Formula & Symmetry & Functional & E$_{coh}$ with spin-orbit coupling [eV atom⁻¹] \\
\hline
FeSi-type OsSi & P213 & r²SCAN & 6.56 \\
MgPtCl$_6$ & C2/m, monoclinic & r²SCAN+rVV10 & 3.09 \\
Li$_6$WO$_6$ & R-3, rhombohedral & r²SCAN & 4.92 \\
K$_2$Hf(OH)$_6$ & R-3, rhombohedral & r²SCAN+rVV10 & 4.46 \\
Li$_2$IrCuH$_6$ & P-3m1, trigonal & r²SCAN & 3.06 \\
Na2W2O7 & Cmc21 & r²SCAN & 5.70 \\
LiTaS$_3$ & C2/m, monoclinic & r²SCAN & 4.79 \\
Rb$_3$NaIr$_2$O$_8$ & C2/m, monoclinic & r²SCAN & 3.95 \\
Na2MgHfS4 & P2/m & r²SCAN & 4.40 \\
RbPt$_2$F$_{11}$ & Ibam, orthorhombic & r²SCAN & 3.17 \\
LaWN$_3$ (lanthanum tungsten nitride) & C2/c, monoclinic & r²SCAN & 6.34 \\
C$_{18}$H$_{42}$O$_2$OsP$_2$ & P-1, triclinic & r²SCAN+rVV10 & 4.17 \\
Rb2Pt3S4 & Fmmm & r²SCAN+rVV10 & 4.21 \\
Rb$_2$PtH$_4$ & P4$_2$/mnm, tetragonal & r²SCAN & 2.75 \\
NaTaS$_6$ & Cc, monoclinic & r²SCAN & 4.03 \\
Mg3IrH5 & C2 & r²SCAN & 2.95 \\
K$_2$LiIrH$_6$ & P-3m1, trigonal & r²SCAN & 2.90 \\
K$_2$Pt(CO$_3$)$_2$ & C2/m, monoclinic & r²SCAN & 5.07 \\
ZnTa$_2$(P$_2$O$_7$)$_3$ & P2$_1$/c, monoclinic & r²SCAN & 5.71 \\
Na$_2$CuIrF$_7$ & Imma, orthorhombic & r²SCAN & 3.89 \\
Mg2Ti2Pt3 & R3m & r²SCAN & 4.87 \\
C$_6$H$_8$Cl$_4$N$_4$Pt & C2/c, monoclinic & r²SCAN+rVV10 & 4.41 \\
ZnWO$_4$ (zinc tungstate) & P2$_1$/c, monoclinic & r²SCAN & 5.43 \\
LaRhIrO$_6$ & P-31c, trigonal & r²SCAN & 5.31 \\
LiTaN$_2$ & C2/c, monoclinic & r²SCAN & 5.93 \\
Rb$_3$Ta$_2$NCl$_{10}$ & I4/mmm, tetragonal & r²SCAN+rVV10 & 4.18 \\
Mg$_2$ZrPt & F-43m, cubic & r²SCAN & 4.15 \\
NaPt(SO$_4$)$_2$ & C2/m, monoclinic & r²SCAN & 4.20 \\
Ca$_2$Ta$_2$O$_7$ (calcium pyrotantalate) & Cmcm, orthorhombic & r²SCAN & 6.84 \\
NbIrCuAl & F-43m, cubic & r²SCAN & 5.60 \\
K$_2$Pt & Fm-3m, cubic & r²SCAN & 2.24 \\
Na$_3$OsO$_4$ & P2/c, monoclinic & r²SCAN & 4.40 \\